Calculated properties

Crystal; Symmetry; Case; Functional; Result
tetragonal Al3BN2P2; P-4m2, no. 115; at 8 GPa; rMGGAC; calculated bandgap energy 0.83 eV
tetragonal NiNbV2; P4/mmm, no. 123; -; GGA-PBEsol; "C13 138.4 GPa; C33 297.1 GPa; C44 44.34 GPa; Poisson's ratio (Voigt–Reuss–Hill average) 0.403; longitudinal wave speed c_L in a polycrystal 5.666 km/s; transverse wave speed c_T in a polycrystalline solid 2.285 km/s"
monoclinic ZrSe3; P21/m, no. 11; biaxially strained by +3% in the (001) plane; HSE03+SOC; calculated minimum vertical band gap 1.362 eV
hexagonal SnMoScN; P63mc, no. 186; -; r2SCAN meta-GGA; near-Fermi-level density of states (DOS, window half-width ≈ 0.2 eV) 0.312 states/eV per atom
Zr2CS MAX phase; -; (10-10) in-plane biaxial strain of +3%, no out-of-plane cell relaxation; r2SCAN meta-GGA; "λ 0.175; electronic mean free path ℓ at 300 K 16.08 nm"
monoclinic In2Sb2TeS3Se2; Pm, no. 6; -; rSCAN; directionally averaged hole effective mass (harmonic mean) 0.601 m_0
hexagonal Pt4HfYSi2; P-6m2, no. 187; -; BEEF-vdW; near-Fermi-level density of states (DOS, window half-width ≈ 0.2 eV) 0.212 states/eV per atom
hexagonal AlCsSi; P63/mmc, no. 194; -; PET-OMAD-S (machine-learned potential); "C44 11.28 GPa; Poisson's ratio (Voigt–Reuss–Hill average) 0.228; longitudinal wave speed c_L in a polycrystal 4.125 km/s; transverse wave speed c_T in a polycrystalline solid 2.448 km/s; θ_D from elastic constants 254.9 K"
orthorhombic Ga5NP4; Imm2, no. 44; -; r²SCAN+rVV10; directionally averaged hole effective mass (harmonic mean) 0.337 m_0
Sc2InN3; Pmmm; -; GGA-PBEsol; θ_D from elastic constants 689.1 K
hexagonal PtTiSi; P63mc, no. 186; -; GGA-PBEsol; "(ρλ)_ab 29.87 10⁻¹⁶ Ω m²; ρλ along the c-axis 29.21 10⁻¹⁶ Ω m²; Poisson's ratio (Voigt–Reuss–Hill average) 0.313; longitudinal wave speed c_L in a polycrystal 5.268 km/s; transverse wave speed c_T in a polycrystalline solid 2.749 km/s; θ_D from elastic constants 371.1 K"
monoclinic Cd2BaK2O4; C2/m, no. 12; -; MACE-MPA-0+D3(BJ) (machine-learned potential); "VRH shear modulus G 22.41 GPa; VRH-averaged elastic modulus E 57.38 GPa; Poisson's ratio (Voigt–Reuss–Hill average) 0.280; longitudinal wave speed c_L in a polycrystal 4.006 km/s; transverse wave speed c_T in a polycrystalline solid 2.213 km/s; θ_D from elastic constants 269.0 K"